DFT results

Formula	Functional	Remark	Log10 of the equilibrium constant at 25 °C	Standard Gibbs energy of reaction at 25 °C [kJ/mol]
the aqueous equilibrium [TiF3(OH)(H2O)2] + HF ⇌ [TiF4(H2O)2] + H2O	ωB97M-V/SMD//B3LYP-D4 with 12 explicit outer waters	not checked against measurements, and ωB97M-V/SMD's mean absolute error on binding constants is 1.8 log units	5.3	-30.3